Calculated properties

rev-vdW-DF2 run on single scandium solute atom on a substitutional site 2.5 Å below the (110) surface of copper finished: z(Sc) − z(top atoms of clean surface) = -2.37 angstrom, Sc displacement from the ideal lattice site = 0.10 angstrom, distance from the scandium atom to its nearest copper neighbor = 2.54 angstrom, atoms-in-molecules (AIM) charge of scandium = 1.38 e, maximum atomic displacement d_max in the host = 0.17 angstrom